Calculated properties

CdBeO2 in I-42d; r²SCANh; ΔHf: -2.01 eV/atom